Calculated properties

initially unpassivated, dimerized silicon (100) in the buckled p(2×2) structure, after adsorbing 5.1 hydrogen atoms per nm², 1.18 nm² slab cell; RPBE//r²SCAN+rVV10 (remark: r2SCAN+rVV10 missed its lab check on level shifts); vacuum potential energy step change from the unmodified surface, relative to the deep-slab potential -0.24 eV
hydroxylated m-HfO<sub>2</sub>(001) (7.6 bridging OH nm⁻²) after exchange of 3.8 OH nm⁻² for Br, 1.05 nm² slab cell; r²SCAN+rVV10; vacuum potential energy step change from the unmodified surface, relative to the deep-slab potential 1.08 eV
restructured a-Al<sub>2</sub>O<sub>3</sub> with OH groups after adsorption of 5.4 HCl molecules per nm², 1.11 nm² slab cell; HSE06//r²SCAN+rVV10 (remark: a rebuilt layer, which a real surface needn't reach; one patch of a glass that a learned potential made); vacuum potential energy step change from the unmodified surface, relative to the deep-slab potential 1.76 eV
initially clean, siloxane-terminated α-quartz SiO<sub>2</sub>(0001) surface after adsorption of 4.9 HBr molecules per nm², 1.44 nm² slab cell; r²SCAN+rVV10 (remark: a rebuilt layer, which a real surface needn't reach); vacuum potential energy step change from the unmodified surface, relative to the deep-slab potential -0.72 eV
a rearranged form of amorphous Si3N4 with F and NH, after replacing 1.7 N per nm² by 3 F each, 1.16 nm² cell; r²SCAN+rVV10 (remark: a rebuilt layer, which a real surface needn't reach; one patch of a glass that a learned potential made); vacuum potential energy step change from the unmodified surface, relative to the deep-slab potential 0.01 eV
AlN(10-10), with one NH2 on each top Al and one H on each top N, after adsorbing 8.6 HF per nm², 0.93 nm² slab cell; rev-vdW-DF2//r²SCAN+rVV10 (remark: a rebuilt layer, which a real surface needn't reach); vacuum potential energy step change from the unmodified surface, relative to the deep-slab potential -0.20 eV
initially bare wurtzite ZnO(10-10) after substitution of 3.0 O/nm² by S, 1.34 nm² slab cell; r²SCAN+rVV10; vacuum potential energy step change from the unmodified surface, relative to the deep-slab potential 0.41 eV
HF/TiO<sub>2</sub>(110) (rutile, 5.2 molecules nm⁻² adsorbed on the clean surface), 1.15 nm² slab cell; rev-vdW-DF2//r²SCAN+rVV10 (remark: a rebuilt layer, which a real surface needn't reach; sensitive to the slab's thickness); vacuum potential energy step change from the unmodified surface, relative to the deep-slab potential -0.09 eV
hydroxylated monoclinic ZrO<sub>2</sub>(-111) with 4.5×10¹⁴ bridging OH/cm², after adsorbing 4.5×10¹⁴ HCl/cm², 1.33 nm² slab cell; rev-vdW-DF2//r²SCAN+rVV10 (remark: a rebuilt layer, which a real surface needn't reach); vacuum potential energy step change from the unmodified surface, relative to the deep-slab potential 1.49 eV